{"compound": "NaAuHPS4", "space_group": "P1", "method": "SevenNet-l3i5 (machine-learned potential)", "remark": "doubtful: the cell and its end members may not have kept one structure", "mixing energy relative to Au2HPS4 and Na2HPS4 in the P1 structure [meV/atom]": -1.913}